First-principles data

With HSE06 on r²SCAN geometries, we obtain for P63mc 4H-SiC with 6.25% Bi occupancy of the C sublattice (3.0×10²¹ cm⁻³) (periodic array of neutral dopants, site beside 4 Si (hexagonal), at the undoped r2SCAN lattice, site symmetry 3m, no spin-orbit coupling) (remark: not checked against measurements; another form is close in energy, and other methods may prefer it; the valence band edge is ill-defined) a calculated mean energy of the third-lowest majority-spin impurity band in the gap (above the valence band edge) of 1.85 eV, a calculated bottom of the third-lowest majority-spin impurity band in the gap (above the valence band edge) of 1.61 eV, a calculated top of the third-lowest majority-spin impurity band in the gap (above the valence band edge) of 2.37 eV, a filling of the third-lowest majority-spin impurity band in the gap of 89 %, a share on Bi of the third-lowest majority-spin impurity band in the gap of 36 % and a share on Bi's neighbors of the third-lowest majority-spin impurity band in the gap of 21 %.

Calculations on P63mc 4H-SiC with 6.25% Al occupancy of the C sublattice (3.0×10²¹ cm⁻³) (periodic array of neutral dopants, site beside 4 Si (hexagonal), at the undoped r2SCAN lattice, site symmetry 3m, no spin-orbit coupling) with LAK on r²SCAN geometries (remark: not checked against measurements; another form is close in energy, and other methods may prefer it) yield a calculated mean energy of the third-lowest majority-spin impurity band in the gap (above the valence band edge) of 2.11 eV, a calculated bottom of the third-lowest majority-spin impurity band in the gap (above the valence band edge) of 1.22 eV, a calculated top of the third-lowest majority-spin impurity band in the gap (above the valence band edge) of 2.80 eV, a filling of the third-lowest majority-spin impurity band in the gap of 78 %, a share on Al of the third-lowest majority-spin impurity band in the gap of 25 % and a share on Al's neighbors of the third-lowest majority-spin impurity band in the gap of 38 %.

With LAK on r²SCAN geometries, we obtain for P63mc 4H-SiC with 2.78% Ga occupancy of the C sublattice (1.3×10²¹ cm⁻³) (periodic array of neutral dopants, site beside 4 Si (hexagonal), at the undoped r2SCAN lattice, site symmetry 3m, no spin-orbit coupling) (remark: not checked against measurements; another form is close in energy, and other methods may prefer it; the valence band edge is ill-defined) a calculated mean energy of the third-lowest majority-spin impurity band in the gap (above the valence band edge) of 1.02 eV, a calculated bottom of the third-lowest majority-spin impurity band in the gap (above the valence band edge) of 0.70 eV, a calculated top of the third-lowest majority-spin impurity band in the gap (above the valence band edge) of 1.29 eV, a filling of the third-lowest majority-spin impurity band in the gap of 100 %, a share on Ga of the third-lowest majority-spin impurity band in the gap of 30 % and a share on Ga's neighbors of the third-lowest majority-spin impurity band in the gap of 24 %.